First-principles data

Compound & Symmetry & Theory & Remark & Result \\
\hline
NiPt5 & P4/mmm & DFT (r2SCAN) & doubtful & magnetic moment 0.52 μ_B/atom \\
LiBi & P6$_3$/mmc, #194 & MS2 & doubtful: it includes the strain energy of another functional's geometry & E$_f$ -0.20 eV atom⁻¹ \\